First-principles data

[r2SCAN+rVV10] VF5 (vanadium fluoride) (Pnma): nearest neighbours (V–F) = 1.69 Å